{"formula": "amorphous Si3N4 with 4.3×10¹⁴ cm⁻² NH2 and 4.3×10¹⁴ cm⁻² NH", "case": "(cyclopentadienyl)tris(dimethylamido)hafnium adsorbed on a full inhibitor layer of benzenethiol (bound by PhSH + NH2* → C6H5S* + NH3; 3.4 per nm²), 1.16 nm² periodic slab model", "xc": "transition-state theory on ωB97M-V//r2SCAN+rVV10", "remark": "not checked against measurements; one patch of a glass that a learned potential made; the slab has a lower form; with estimated vibrations", "log10 of the rate constant for non-dissociative desorption in s⁻¹ at 150 °C": 9.9, "log10 of the rate constant for non-dissociative desorption in s⁻¹ at 250 °C": 11.7, "log10 of the rate constant for non-dissociative desorption in s⁻¹ at 350 °C": 12.9}